Calculated properties

La4PtSeTe2 in Imma / PET-MAD-S 1.6 (machine-learned potential) / V/N 31 Å³ per atom
ordered KInAs0.75P0.25 in P1 / PET-MAD-S 1.6+D3(BJ) (machine-learned potential) / V/N 30 Å³ per atom